Ba₂MgPd₄Bi₃ (P4̄m2) was studied in r2SCAN+rVV10, where its interband ε2 (3 eV) equals 8.3 and its interband ε2 (5 eV) equals 6.0.
Within DFT (r2SCAN), Sr₃Pd₂P₃ (Cmcm) is found to have an interband ε2 (3 eV) of 9.9 and an interband ε2 (5 eV) of 6.2.
PtAuIn (Pmc2₁) was studied in DFT (r2SCAN), where its interband ε2 (3 eV) equals 9.0 and its interband ε2 (5 eV) equals 6.6.
PdPt₁₄Ge (Cmmm) was studied in DFT (r2SCAN), where its interband ε2 (3 eV) equals 11 and its interband ε2 (5 eV) equals 5.9.